clean TiN(100) surface, reaction C2H5S2* → C2H4 + HS* + S* at a full inhibitor layer of 1,2-ethanedithiol (bound by ethanedithiol → C2H5S2* + ½ H2; 3.4 per nm²), cell footprint 1.78 nm² by transition-state theory on r2SCAN+rVV10 (remark: this method missed its lab check on layers' densities and losses; a structure isn't fully relaxed; faster ways of decomposing weren't searched; other bonds change too; the product can fall back, so it assumes a further step that takes 1 s; the products may lie far above their lowest places; the reference surface relaxed to a lower form; with estimated vibrations) => log₁₀ of the net reaction rate per surface site (s⁻¹) at 150 °C, side reactions ignored -5.1, log₁₀ of the net reaction rate per surface site (s⁻¹) at 250 °C, side reactions ignored -2.0, log₁₀ of the net reaction rate per surface site (s⁻¹) at 350 °C, side reactions ignored -1.4, log₁₀ of the net reaction rate per surface site (s⁻¹) at 450 °C, side reactions ignored -1.0
aminated (001) surface of monoclinic HfO2 with bridging NH2 and OH densities of 3.8 and 3.8 nm⁻², respectively, MoCl5 adsorbed, cell footprint 1.06 nm² by transition-state theory on optB88-vdW//r2SCAN+rVV10 (remark: not checked against measurements; the adsorbed molecule has a nearly broken bond; the slab has a lower form) => Arrhenius activation energy of molecular desorption at 250 °C 1.63 eV, common logarithm of k_des in s⁻¹ for the molecularly adsorbed species leaving intact at 150 °C -0.9, common logarithm of k_des in s⁻¹ for the molecularly adsorbed species leaving intact at 250 °C 2.9, common logarithm of k_des in s⁻¹ for the molecularly adsorbed species leaving intact at 350 °C 5.4, common logarithm of k_des in s⁻¹ for the molecularly adsorbed species leaving intact at 450 °C 7.2
amorphous SiO2 surface with an OH density of 4.1 nm⁻², reaction O-H* + Ir(acac)3 → O-Ir(acac)2* + Hacac (Ir(acac)3 = tris(acetylacetonato)iridium) at a full inhibitor layer of (dimethylamino)trimethylsilane (bound by SiMe3(NMe2) + H* → SiC3H9* + C2H7N; 2.8 per nm²), less one molecule per cell,, surface cell area 1.45 nm², p = 10 Pa by transition-state theory on ωB97M-V//r2SCAN+rVV10 (remark: not checked against measurements; from a constrained structure, not a true saddle; one patch of a glass that a learned potential made; the slab has a lower form; the top may be a constrained point on the way into the layer; with estimated vibrations) => Arrhenius parameter E_a for the rate constant from the adsorbed state at 250 °C 1.22 eV, log10 of the rate constant from the adsorbed state in s⁻¹ at 250 °C -1.2, log10(k_rev/s⁻¹) at 250 °C 10.2, log10 of the reaction probability per surface collision at 250 °C -14.0